[r²SCAN+U+rVV10] monoclinic CuSe2O5 (space group C2/c): bulk modulus = 32 GPa
[r²SCAN+U] hexagonal Mg15Mo4O21 (space group P63/mcm): bulk modulus = 151 GPa
[r²SCAN+rVV10] rhombohedral Ba4Ti3Si(BO3)8 (space group R-3c): bulk modulus = 113 GPa
[r2SCAN] hexagonal GdCo (space group P63/mmc): bulk modulus = 71 GPa
[r2SCAN] hexagonal MnNbMo6S16 (space group P-6m2): bulk modulus = 42 GPa
[r2SCAN] Ba2VO4 (space group I4/mmm): bulk modulus = 102 GPa
[PBEsol] half-Heusler MgCuSb: bulk modulus = 75 GPa
[r²SCAN+U+rVV10] orthorhombic CrO3 (space group Ama2): bulk modulus = 23 GPa